DFT results

Compound, Space group, Case, Functional, Result
Ba4Tl3InBi4, Cm, -, PBEsol, mh* (harmonic average over directions) 0.410 m_0; polycrystalline shear modulus in the Voigt-Reuss-Hill approximation 15.09 GPa; Young's modulus E in the Hill approximation 38.59 GPa; Poisson's ratio (Hill) 0.279; vL (polycrystal) 2.548 km s⁻¹
tetragonal CdHgZn2Se4 (cadmium mercury zinc selenide), I-4, -, MACE-MPA-0+D3(BJ) (machine-learned potential), polycrystalline shear modulus in the Voigt-Reuss-Hill approximation 16.74 GPa; Young's modulus E in the Hill approximation 45.49 GPa; highest Gamma-point phonon wavenumber of the calculated cell 213.4 cm-1; excess enthalpy over a mechanical mixture of I-42d CdZnSe2 and I-42d HgZnSe2 0.181 meV atom⁻¹; Poisson's ratio (Hill) 0.359; vL (polycrystal) 3.526 km s⁻¹
rhombohedral Al3In2P4Sb, R3m, biaxially strained by -1% in the (11-20) plane, r²SCAN, ΔE vs. the undeformed cell 2.241 meV atom⁻¹; mean in-plane stress σ∥ (positive = tensile) -1.502 GPa
cubic Y3InO (yttrium indium oxide), Pm-3m, -, HSE06, Poisson's ratio (Hill) 0.260; vL (polycrystal) 4.976 km s⁻¹; isotropic aggregate VS 2.835 km s⁻¹; θD^el 336.6 K
monoclinic Se2Te, C2/m, biaxially strained by -1.5% in the (100) plane, HSE06+D3(BJ), calculated band-gap energy 1.15 eV
monoclinic PbTaNbO6 (lead tantalum niobium oxide), Cm, -, r2SCAN+rVV10, formation enthalpy -2.69 eV atom⁻¹
CuAgGa2Br8, C2, -, PET-OMAD-S (machine-learned potential), mean atomic volume 30.9 A^3/atom
cubic Zn6ZrO8 (zinc zirconium oxide), Fm-3m, -, MACE-MPA-0 (machine-learned potential), mean atomic volume 11.3 A^3/atom
trigonal MoRuIrO6 (molybdenum ruthenium iridium oxide), P3m1, biaxially strained by -1% in the (0001) plane, r²SCAN, "near-Fermi-level density of states (DOS, window half-width ≈ 0.2 eV) 0.277 states/eV per atom; spin polarisation in the vicinity of the Fermi level 8.32 %; maximum site-projected spin moment 1.371 μB; ΔE vs. the undeformed cell 3.454 meV atom⁻¹; mean in-plane stress σ∥ (positive = tensile) -5.567 GPa"
rhombohedral Ca2Pd3Si (calcium palladium silicide), R-3m, biaxially strained by +1% in the (11-20) plane, HSE06, calculated band-gap energy 0.00 eV
enargite-type Cu3PS4, -, "+1.6% (001) biaxial strain, out-of-plane dimension fixed", r²SCAN, calculated band-gap energy 1.30 eV
tetragonal MgInAlTe4 (magnesium indium aluminum telluride), I-4, -, PET-MAD-S 1.6 (machine-learned potential), "lowest optical-branch frequency at the BZ center (negative for an imaginary mode) 55.77 cm-1; κl,avg (300 K) 4.138 W/mK; κph(300 K) perpendicular to the c axis 3.580 W/mK; c-axis κ_lat at 300 K 5.255 W/mK; average κL at 300 K (isotopically pure) 4.224 W/mK"